* AlN(10-10) with all top-layer Al and N atoms singly terminated by NH2 and H, respectively, etch step *Al + *NH2 + HBr(g) → *Al-Br + NH3(g) (HBr turning NH2 into NH3), lateral cell size: 0.93 nm²: HSE06-D3(BJ)//r2SCAN+rVV10 (remark: not checked against measurements) reaction energy (from the separated reactants to the separated products) -1.00 eV, reaction energy (from the separated reactants to the separated products, at the best site found) -1.11 eV
* bare TiN(100), reaction HCOOH → CHO2* + H* (by C-H scission, on the surface's metal atoms), 1.16 nm² cell: optB88-vdW//r2SCAN+rVV10 (remark: not checked against measurements) reaction energy (from the separated reactants to the adsorbed products, with the surface annealed) -0.50 eV
* surface reaction CF3CO_ads → CF2CO_ads + F_ads on single-crystal Ru(0001): rev-vdW-DF2 (remark: not checked against measurements) reaction energy (each species adsorbed separately) -0.47 eV
* hydroxylated (-111) surface of monoclinic HfO2, bearing 2.3 terminal and 2.3 bridging OH groups per square nanometre, reaction O-H* + HfBr4 → O-HfBr3* + HBr (first ligand exchange), 1.31 nm² simulation cell: ωB97M-V//r2SCAN+rVV10 (remark: not checked against measurements; other bonds change too) reaction energy (from the separated reactants to the separated products) -2.09 eV, reaction energy (from the separated reactants to the adsorbed products, before desorption) -2.75 eV, desorption energy of the gaseous product 0.65 eV
* clean 2×1 surface of pseudomorphic Si0.75Ge0.25(001) with the Si in-plane lattice parameter (in-plane strain −1.0%), reaction AsH3(g) → AsH2* + H* (dissociative adsorption) at the two atoms of one dimer (bare Ge and bare Ge), 2.36 nm² simulation cell: rev-vdW-DF2//r2SCAN+rVV10 (remark: not checked against measurements; one random arrangement of the alloy) reaction energy (from the separated reactants to the product) -1.47 eV
* Ag(111) with 3.5 F per nm² on its terrace, etch step *AgF + *F → AgF2(g) (the Ag is an adatom, and takes F from the terrace), 1.15 nm² cell: rev-vdW-DF2//r2SCAN+rVV10 (remark: not checked against measurements) reaction energy (to the adsorbed products, before desorption) -0.16 eV, reaction energy (to the adsorbed product in its lowest form found) -0.26 eV
* reaction AlH2(hfac)* → AlH(hfac)* + H* on Rh(111), hfac: hexafluoroacetylacetonate: optB88-vdW//rev-vdW-DF2 (remark: this method puts whole depositions too far uphill) reaction energy (each species adsorbed separately) -0.73 eV
* cyclo[CH(SiH3)CHCHCHCH]_ads → Cp_ads + SiH3_ads on the Si-terminated (011) facet of RhSi (MnP prototype, cell axes b < a < c): RPBE//rev-vdW-DF2 (remark: not checked against measurements; a pose with a barely broken bond is lower) reaction energy (each species adsorbed separately) -0.63 eV
* surface reaction CO2_ads → CO_ads + O_ads on single-crystal Mo(111): rev-vdW-DF2 (remark: not checked against measurements) reaction energy (each species adsorbed separately) -0.59 eV
* reaction Al(CH3CH(CH2)CH3)2(CH2CHCH2)* → Al(CH3CH(CH2)CH3)2* + CH2CHCH2* on Al/Rh-terminated RhAl(110): rev-vdW-DF2 (remark: this method puts whole depositions too far uphill; a bond is so stretched that an adsorbate may be little more than its pieces) reaction energy (each species adsorbed separately) -0.47 eV
* α-cristobalite SiO2(101) at a hydroxyl coverage of 4.9 nm⁻² (one OH per silanol Si), reaction O-AlMe2* + OH → O-AlMe(CH2)* + H2O (hydrogen abstraction by a radical; following O-H* + AlMe3 → O-AlMe2* + CH4; the grafted Al is bonded to one O and one OH of the surface), computational cell spanning 1.63 nm^2: r2SCAN+rVV10 (remark: not checked against measurements) reaction energy (from the separated reactants to the separated products) -0.89 eV, reaction energy (from the separated reactants to the adsorbed products, before desorption) -1.09 eV, desorption energy of the gaseous product 0.21 eV
* CH3CHCH2* → CH3CCH2* + H* on the Mo/N-terminated β-Mo2N(001) surface: optB88-vdW//rev-vdW-DF2 (remark: not checked against measurements) reaction energy (each species adsorbed separately) -0.07 eV
* O atom transfer from adsorbed HCO to the Si-terminated C54-TiSi2(111) surface, leaving CH*: optB88-vdW//rev-vdW-DF2 (remark: not checked against measurements) reaction energy (each species adsorbed separately) -1.31 eV
* reaction cyclo[CH(SiCl2)CHCHCHCH]* → cyclo[CH(SiCl)CHCHCHCH]* + Cl* on Si-terminated hexagonal MoSi2(10-11): RPBE//rev-vdW-DF2 (remark: not checked against measurements) reaction energy (each species adsorbed separately) -0.34 eV
* the reaction Al(N(CH3)2)2* → Al(N(CH3)2)* + N(CH3)2* on Al/Co-terminated CoAl(110): rev-vdW-DF2 (remark: this method puts whole depositions too far uphill) reaction energy (each species adsorbed separately) 0.07 eV
* splitting of chemisorbed CHNH2 into adsorbed CHNH and a hydrogen adatom on Si-terminated Mo3Si(110): rev-vdW-DF2 (remark: not checked against measurements) reaction energy (each species adsorbed separately) 0.34 eV
* the reaction Nb(CH3)2Cl* → Nb(CH3)2* + Cl* on Si-terminated NbSi2(10-12): r2SCAN+rVV10//rev-vdW-DF2 (remark: this method puts whole depositions too far uphill; the surface itself rearranges; a bond is so stretched that an adsorbate may be little more than its pieces) reaction energy (each species adsorbed separately) 0.09 eV
* cleavage of adsorbed cyclo[CH(SiI3)CHCHCHCH] into adsorbed cyclopentadienyl and adsorbed SiI3 on the mixed Co/Si-terminated CoSi(100) surface: rev-vdW-DF2 (remark: not checked against measurements) reaction energy (each species adsorbed separately) -1.37 eV
* Si(100)-(2×1), with one F on each dimer atom, etch step (*Si)2(*SiF)SiF → the surface without it + SiF2(g) (SiF2 leaving, with its neighbour's F), 1.18 nm² cell: HSE06-D3(BJ)//r2SCAN+rVV10 (remark: not checked against measurements) reaction energy (to the separated products, at the best site found) 4.92 eV
* splitting of chemisorbed AlClF into adsorbed AlCl and a fluorine adatom on Al-terminated RuAl(100): optB88-vdW//rev-vdW-DF2 (remark: this method puts whole depositions too far uphill) reaction energy (each species adsorbed separately) 0.36 eV
* the reaction CH2NC(CH3)NC* + O* → CHNC(CH3)NC* + OH* on Ni(111): optB88-vdW//rev-vdW-DF2 (remark: not checked against measurements) reaction energy (each species adsorbed separately) 0.12 eV
* amorphous Ta2O5 with 4.7 OH per nm², reaction [C2H3O2]* + Ru(tmm)(CO)3 → [C2H3O2]Ru(tmm)(CO)2* + CO (Ru(tmm)(CO)3 = tricarbonyl(trimethylenemethane)ruthenium) at a full inhibitor layer of acetic acid (bound by AcOH + OH* → C2H3O2* + H2O; 3.9 per nm²), less one molecule per cell,, 1.27 nm² cell: optB88-vdW//r2SCAN+rVV10 (remark: not checked against measurements; one patch of a glass that a learned potential made; the slab has a lower form) reaction energy (from the separated reactants to the adsorbed products) 0.00 eV, reaction energy (from the separated reactants to the separated products) 0.33 eV
* the reaction CH3NCH2CH2N* → CH2NCH2CH2N* + H* on Al/Ni-terminated NiAl(110): optB88-vdW//rev-vdW-DF2 (remark: not checked against measurements) reaction energy (each species adsorbed separately) 0.32 eV
* amorphous Si3N4 with 4.3 NH2 and 4.3 NH per nm², reaction N-H* + Ru(EtCp)(dmpd) → N-Ru(dmpd)* + EtCpH (Ru(EtCp)(dmpd) = (2,4-dimethylpentadienyl)(ethylcyclopentadienyl)ruthenium) at a full inhibitor layer of acetic acid (bound by AcOH + NH2* → C2H3O2* + NH3; 4.3 per nm²), 1.16 nm² cell: ωB97M-V//r2SCAN+rVV10 (remark: not checked against measurements; its edge-sharing tetrahedra may be unusually reactive; one patch of a glass that a learned potential made; the slab has a lower form) reaction energy (from the separated reactants to the separated products) 2.33 eV